Computed values

formula, space group, system, functional, remark, result
θ-Al2O3, C2/m, "vacancy of O next to a vacancy of O, charge -1, spin 1/2, on the O site with 3 Al at a mean 1.83 Å and the O site with 3 Al at a mean 1.79 Å, about C1 symmetry, nucleus: Al with 3 O at 1.80 to 1.91 Å, 2.97 Å from the atom with the most spin", r2SCAN on HSE06 geometries, -, quadrupole coupling constant CQ(²⁷Al) -9.33 MHz; net spin within the atom's Voronoi cell 0.119 electrons
wurtzite aluminium nitride, P6₃mc, "Li dopant on an Al site, charge 0, spin 1, about Cs symmetry, nucleus: Al with 4 N at 1.87 to 1.89 Å, 1.89 Å from the atom with the most spin, mean of 2 alike", HSE06, "the sign means little, as η is near 1", quadrupole coupling constant CQ(²⁷Al) -3.75 MHz; EFG asymmetry (Vxx − Vyy)/Vzz 0.96